DFT results

| Crystal | Space group | Case | experiment | Theory | Remark | Result |
|---|---|---|---|---|---|---|
| TlAgSe | Pnma | - | density = 8.93 g/cm³ (TiNiSi type, X-ray diffraction) | r²SCAN | - | crystal density 8.74 g/cm³; energy above the convex hull of competing phases -10 meV per atom; E_coh per atom 2.81 eV per atom |
| NiPd2 | Immm | j: 0.2, double counting: fixed, bands: pbesol, kelvin: 600 | - | PBEsol+DMFT at 600 K with J = 0.2 eV and a fixed double counting | - | spectral weight on magnetic ions normalised to the total at the poorer edge of the DMFT energy gap, assigned 0 if there is no gap or a broad band sets it 0.00 % |
| Mn2Ir3Al3(101) slab | P4/mmm | - | - | r²SCAN | - | surface energy σ 2.31 J/m² |
| Y2ZnRuO6 | P2_1/m | - | - | r²SCAN | the magnetic order is undecided | saturation magnetic polarisation Js 0.00 T |
| NiPdCu | I4mm | - | - | r²SCAN | - | crystal density 10.18 g/cm³; energy above the convex hull of competing phases 110 meV per atom; E_coh per atom 4.19 eV per atom |
| Cu3GaTe4 | I-42m | (102) surface | - | r²SCAN+rVV10 | - | electron work function 5.26 eV |
| TiVAs2(10-1) slab | P2_1/m | - | - | GGA-PBEsol | - | surface energy σ 1.48 J/m² |
| Cu20Fe2O13 | R-3m | - | - | r²SCAN+U | - | largest local moment 3.98 μ_B; saturation magnetic polarisation Js 0.00 T; E(lowest non-FM order) − E(FM) -8 meV per magnetic atom |
| SmBiMoO5 | P-1 | - | - | r²SCAN+rVV10 | - | crystal density 8.15 g/cm³; energy above the convex hull of competing phases 94 meV per atom |
| YThCo3 | Immm | - | - | r²SCAN | - | largest local moment 1.48 μ_B; saturation magnetic polarisation Js 0.35 T; absolute value of the spin polarization at EF 28 %; E(lowest non-FM order) − E(FM) 9 meV per magnetic atom |
| C6O3N6 | P2_1 | - | - | HSE06+D3 | - | V/N 13.5 Å^3/atom |
| K3SiTe3 | C2/m | (001) surface | - | r²SCAN | - | surface energy σ 0.27 J/m² |